First-principles data

Compound; Space group; System; Method; Result
body-centered tetragonal Sn; I4/mmm; uniaxial [100] strain of -1.2%; GFN1-xTB (tight binding); "strain-induced change in total energy -1.397 meV atom⁻¹; σ (uniaxial, tension positive) 1.315 GPa"
wurtzite CdSe; P6₃mc; biaxially strained by +1.5% in the (0001) plane; GGA-PBE; "strain-induced change in total energy 3.182 meV atom⁻¹; average of the two in-plane principal stresses (tension taken as positive) 1.121 GPa"
layered hexagonal AlN; -; +2.4% strain along the [0001] axis, no transverse cell relaxation; MACE-MPA-0+D3(BJ) (machine-learned potential); "strain-induced change in total energy 4.778 meV atom⁻¹; σ (uniaxial, tension positive) 6.295 GPa"
A-type Lu₂O₃; -; biaxially strained by -0.75% in the (0001) plane; LAK; "strain-induced change in total energy 1.573 meV atom⁻¹; average of the two in-plane principal stresses (tension taken as positive) -2.183 GPa"
WS₂; -; two-dimensional (2D) nanosheet, biaxially strained in plane by +3%; GGA-PBE; "strain-induced change in total energy 21.94 meV atom⁻¹; mean in-plane 2D stress (positive = tensile) 3.675 N/m"
sinoite (Si₂N₂O); -; sheared by +3% between the [001] and [100] axes; GGA-PBE; "strain-induced change in total energy 2.024 meV atom⁻¹; τ_shear 1.774 GPa"
ordered Si₀.₅Ge₀.₅; P-6m2; biaxially strained by -0.8% in the (0001) plane; Tersoff (force field); "strain-induced change in total energy 1.731 meV atom⁻¹; average of the two in-plane principal stresses (tension taken as positive) -1.647 GPa"
ordered In₀.₇₅Al₀.₂₅N; C2/m; +2% strain along the [001] axis, no transverse cell relaxation; PET-OMAD-S (machine-learned potential); "strain-induced change in total energy 3.704 meV atom⁻¹; σ (uniaxial, tension positive) 4.887 GPa"
ordered Zr₀.₅Ti₀.₅Cu; P4mm; biaxially strained by +1% in the (001) plane; EAM (force field); "strain-induced change in total energy 0.850 meV atom⁻¹; average of the two in-plane principal stresses (tension taken as positive) 0.898 GPa"
Li₂HfO₃; C2/m; biaxially strained by +3% in the (001) plane; GGA-PBE; "strain-induced change in total energy 18.09 meV atom⁻¹; average of the two in-plane principal stresses (tension taken as positive) 8.226 GPa"
HfNI; -; two-dimensional (2D) nanosheet, biaxially strained in plane by +1%; GGA-PBEsol; "strain-induced change in total energy 2.686 meV atom⁻¹; mean in-plane 2D stress (positive = tensile) 2.388 N/m"
ZnS; P3m1; biaxially strained by -3.6% in the (0001) plane; MACE-MPA-0 (machine-learned potential); "strain-induced change in total energy 26.44 meV atom⁻¹; average of the two in-plane principal stresses (tension taken as positive) -6.157 GPa"